Crystal	Symmetry	Method	Shear modulus [GPa]	Young's modulus [GPa]
SrFeSbO5	Pbam	DFT-r2SCAN	59	153
Ca3Ga2Si3O12 garnet	-	r2SCAN+rVV10	95	240
Na2PtTe2	Cmc2_1	r2SCAN+rVV10	10	28
Magnéli phase Ti6O11	-	DFT-r2SCAN	93	243
Tl2CdCl8	C2/m	r2SCAN+rVV10	8	21
Cs2MgBr4	Pnma	r2SCAN+rVV10	6	15
Ba3Ru2IrO9	R-3m	DFT-r2SCAN	47	125
Sr4RhO6	R-3c	DFT-r2SCAN	55	141
Nb2Se	P4/nmm	r2SCAN+rVV10	47	118
Si2BP	I-42d	r2SCAN+rVV10	106	248
Ba2Mg(BO3)2	R-3m	DFT-r2SCAN	27	74
RhCuBe2	P4/mmm	DFT-r2SCAN	100	255
Pt4Cu3	R3	r2SCAN+rVV10	67	183
Sr6P3N	R-3	DFT-r2SCAN	14	37
ZrNi4Ge2	P42/mnm	DFT-r2SCAN	75	199
GeAsSe	Pnna	r2SCAN+D4	16	40
La2MgNiO6	R-3	r2SCAN+U+rVV10	76	200
PbCu3O6	C2/m	DFT-r2SCAN	38	96
Y6MgSi2S14	P3	DFT-r2SCAN	37	95
Gd2Tl	P6_3/mmc	DFT-r2SCAN	27	69
Nb3B2	P4/mbm	DFT-PBEsol	179	434
double perovskite Sr2ScNbO6	P2_1/c	DFT-r2SCAN	89	227
Y2MnSe4	Fd-3m	r2SCAN+U	21	56
Nb6Mo5Os	Immm	DFT-r2SCAN	98	259